DFT results

r2SCAN+rVV10 run on α-cristobalite SiO2(101) with a single-silanol density of 4.9 nm⁻², gain peak (mostly the O-H stretch of hydrogen-bonded OH bonded to Si) in the infrared difference spectrum (after less before, reacting groups only, field normal to the surface, 20 cm-1 line width) of the step Mo(CO)6 → Mo(CO)5* + CO, 1.6 nm² cell (remark: not checked against measurements; the product may have lower forms) finished: infrared intensity gained (per cell, as that of one line of the same height) = 160 km/mol
r2SCAN+rVV10 run on (2×1)-reconstructed Si(100) surface with each dimer atom capped by a single H, gain peak (mostly the antisymmetric deformation of CH3 bonded to C) in the infrared difference spectrum (after less before, reacting groups only, field normal to the surface, 20 cm-1 line width) of the step Si-H* + Si(nPr)(OMe)3 → Si-Si(nPr)(OMe)2* + MeOH, 1.2 nm² cell (remark: not checked against measurements; this method's intensities are noisy on Si and Ge, and weak ones by twofold or more; the product may have lower forms) finished: infrared intensity gained (per cell, as that of one line of the same height) = 8.4 km/mol